Computed values

Q: What does DFT (r2SCAN) give for Zr₄C₃N (#221)?
A: The energy of formation is -1.35 eV per atom.

Task: estimate the DFT (LDA) result for vanadium(II) chloride (#12) (ε_biax = -3% in the (001) plane, all other strains zero).
Answer: largest spin moment on one atom 2.780 μB

Task: estimate the DFT-PBE result for titanium orthosilicate (#216) (biaxially strained by -0.75% in the (001) plane) (remark: without LO-TO splitting).
Answer: top optical phonon 1059 cm⁻¹

Q: What does DFT-PBEsol give for ordered Cd₂Ge₀.₅Si₀.₅O₄ (#156)?
A: The bulk modulus is 108 GPa.